formula	system	functional	remark	log10 of the forward rate coefficient in s⁻¹ at 200 °C	log10 of the forward rate coefficient in s⁻¹ at 300 °C	log10 of the forward rate coefficient in s⁻¹ at 400 °C
the reaction CH3CH2I* → C2H5* + I* on Ir(111) precovered with 2.9 CH2CHCH2 per nm²	1.03 nm² cell	harmonic transition-state theory on RPBE//rev-vdW-DF2	the program warned about an electronic state; the layer rearranges into a higher form than its reference, and a lower one may exist; the reactant is unbound in this method, so this means little	6.5	7.7	8.5
reaction Rh(acac)(CO)2* → Rh(acac)(CO)* + CO* on Rh(211) precovered with 7.3 CO per nm²	1.78 nm² cell, acac: acetylacetonate	harmonic transition-state theory on RPBE//rev-vdW-DF2	may be too fast, as any rise to the separated fragments isn't counted; the reactant is unbound in this method, so this means little	12.1	12.2	12.3